Computed values

tetragonal InZn2AgTe4 (I-42m) was studied in DD-r2SCANH with spin-orbit coupling, where its theoretical band gap equals 1.43 eV.
Within a learned potential, Reuss's bound at 300 K, on a structure that the potential relaxed and DFT didn't, hexagonal Pb3NiZr5 (P63/mcm) is found to have a Reuss bulk modulus at 300 K by a learned potential of 110.3 GPa.
Within r2SCAN, monoclinic copper scandium oxide (CuScO2) (P2/c) is found to have an electronic permittivity of 5.40, a lowest optical vibration at Γ of 79 cm⁻¹ and a highest vibration at Γ, with the longitudinal shift of 690 cm⁻¹.
CaMg6ZrB4 (P3m1) was studied in r2SCAN, where its energy of formation equals -0.28 eV/atom.
tetragonal InAuTi2 (I4/mmm) (no spin) was studied in r2SCAN, where its volume equals 17.7 Å³/atom.
Within r2SCAN+rVV10, tetragonal gallium antimonide (GaSb) (I-4m2) is found to have a volume of 23.1 Å³/atom.
orthorhombic Al6Pt3Li2 (Immm) was studied in r2SCAN, where its density equals 7.80 g/cm³, its energy above competing phases equals -12 meV/atom, its cohesive energy equals 4.73 eV/atom and its states at Fermi level equals 0.28 per eV per atom.
L12 Pt3Zr (Pm-3m) was studied in r2SCAN, where its phonon-limited resistivity at 300 K equals 11.2 μΩ cm.
Within r2SCAN+rVV10, tetragonal SnTl4S3 (I4/mcm) is found to have an energy of formation of -0.36 eV/atom.
Within r2SCAN, tetragonal K2BeC2N4 (I-4) is found to have a density of 1.90 g/cm³ and a cohesive energy of 5.04 eV/atom.
Within r2SCAN, rhombohedral NiSrLi3P2 (R3m) is found to have a volume of 16.3 Å³/atom.
Within r2SCAN, monoclinic Ga2CuGe2P5 (C2) is found to have a density of 4.27 g/cm³, an energy above competing phases of 16 meV/atom and a cohesive energy of 3.72 eV/atom.